Formula	Space group	Case	Theory	Result	experiment
MgCd₂SeTe₂	P3m1	(112̄0) face, slab thickness = 8.9 Å	GGA-PBEsol	surface energy 0.29 J/m²	-
Ga₂AlAs₂Sb	P3m1	-	PET-OMat-S (machine-learned potential)	lowest optical phonon at the zone centre (negative if imaginary) 46.35 cm⁻¹	-
wurtzite InAs	P63mc	(11-20) surface, 6.5 Å film	GGA-PBE	ionization potential 5.21 eV	InAs (F-43m): ionisation energy = 5.3 eV (photoemission threshold)
Hf₃O₈	Cmmm	(010) face, slab thickness = 11.2 Å	GGA-PBE	mean distance to the nearest neighbour 2.047 Å; distance between the film's outermost nuclei 10.37 Å; shortest distance between two atoms 1.969 Å	-